tetragonal (P42/nmc) HfO2:La with La at a cation-site fraction of 6.25% and compensating V_O at an O-site fraction of 1.56%, polar-phase (111) in-plane lattice, ε∥ = +3%, this phase in its lowest-energy epitaxial orientation, single quasirandom Hf30La2O63 supercell by r²SCAN+rVV10 (remark: the tetragonal cell is distorted, and is tetragonal only on average) → mean Born effective charge of La 4.21 e, mean Born effective charge of Hf 5.16 e, mean Born effective charge of O -2.59 e